Computed values

DFT (PBEsol) run on titanium dioxide (Fd-3m) (remark: doubtful) finished: lowest optical phonon at the zone centre (negative if imaginary) = 17.42 cm⁻¹
MACE-MPA-0 (machine-learned potential) run on Al2GaCu2 (P3m1) finished: lowest optical phonon at the zone centre (negative if imaginary) = 92.23 cm⁻¹
MACE-MPA-0 (machine-learned potential) run on gallium tantalate (I41/amd) finished: lowest optical phonon at the zone centre (negative if imaginary) = 130.8 cm⁻¹
PET-OMAD-S (machine-learned potential) run on Ga5P4As (R3m) finished: lowest optical phonon at the zone centre (negative if imaginary) = 48.41 cm⁻¹
r2SCAN meta-GGA run on LaBa2SbO6 (R-3), biaxially strained by -2% in the (0001) plane finished: lowest optical phonon at the zone centre (negative if imaginary) = -54.26 cm⁻¹
DFT (PBE) run on RhPtAl2 (P4/mmm), -2.25% biaxial strain in the (001) plane finished: lowest optical phonon at the zone centre (negative if imaginary) = 87.79 cm⁻¹
DFT-LDA run on rock-salt lead telluride, +1.2% uniaxial strain parallel to [001] finished: lowest optical phonon at the zone centre (negative if imaginary) = 29.08 cm⁻¹
DFT (PBEsol) run on delafossite RhCuO2 (R-3m), biaxially strained by +3% in the (0001) plane finished: lowest optical phonon at the zone centre (negative if imaginary) = 137.0 cm⁻¹
PET-MAD-S 1.6 (machine-learned potential) run on Ga2PSb (P3m1) finished: lowest optical phonon at the zone centre (negative if imaginary) = 60.59 cm⁻¹
WC run on FeAlBi2O6 (R3) (remark: not the ground state) finished: lowest optical phonon at the zone centre (negative if imaginary) = 99.09 cm⁻¹
r2SCAN+D3(BJ)-ATM run on cinnabar-type mercuric oxide finished: lowest optical phonon at the zone centre (negative if imaginary) = 39.14 cm⁻¹, mean electronic relative permittivity = 5.502, long-wavelength refractive index (mean over directions) = 2.346; vs expt.: HgO (Pnma): refractive index 2.5 (293 K)
EAM (force field) run on Al2CuAg (Cm) (remark: doubtful: it relaxed to a cell whose proportions differ from the given one's by over 8%) finished: lowest optical phonon at the zone centre (negative if imaginary) = 93.71 cm⁻¹
PET-MAD-S 1.6 (machine-learned potential) run on ZrSi4C5 (I-4) finished: lowest optical phonon at the zone centre (negative if imaginary) = 239.6 cm⁻¹
DFT (PBEsol) run on rutile GeO2 (P42/mnm), +1% uniaxial strain along [001] finished: lowest optical phonon at the zone centre (negative if imaginary) = 151.2 cm⁻¹
DFT (PBE) run on TaLi2PO6 (R-3) finished: lowest optical phonon at the zone centre (negative if imaginary) = 112.5 cm⁻¹, mean electronic relative permittivity = 4.659, long-wavelength refractive index (mean over directions) = 2.159, birefringence (extraordinary less ordinary index) = 0.090
DFT-LDA run on SnTiS3Se (P3m1) finished: lowest optical phonon at the zone centre (negative if imaginary) = 32.47 cm⁻¹
Stillinger-Weber (force field) run on Cd5S2Se2Te (I-4m2), -4.5% uniaxial strain along [001] finished: lowest optical phonon at the zone centre (negative if imaginary) = 54.60 cm⁻¹
PET-OMAD-S (machine-learned potential) run on YIn4N5 (I4/m) finished: lowest optical phonon at the zone centre (negative if imaginary) = 131.5 cm⁻¹
DFT (PBE) run on PdPb2O3 (Immm) finished: lowest optical phonon at the zone centre (negative if imaginary) = -173.3 cm⁻¹
rev-vdW-DF2 run on zinc chloride (P-3m1) finished: lowest optical phonon at the zone centre (negative if imaginary) = 124.6 cm⁻¹
DFT (PBEsol) run on Pb2SSe (R-3m), at a pressure of 1.5 GPa finished: lowest optical phonon at the zone centre (negative if imaginary) = 58.06 cm⁻¹
DFT (PBEsol) run on ZnBe3Te4 (R3m) finished: lowest optical phonon at the zone centre (negative if imaginary) = 43.50 cm⁻¹, mean electronic relative permittivity = 7.864, long-wavelength refractive index (mean over directions) = 2.804, birefringence (extraordinary less ordinary index) = 0.018
WC run on BaGaGeH (P3m1), +4.5% biaxial strain in the (11-20) plane finished: lowest optical phonon at the zone centre (negative if imaginary) = 83.91 cm⁻¹
rVV10 run on PtHfSi (F-43m) finished: lowest optical phonon at the zone centre (negative if imaginary) = 174.8 cm⁻¹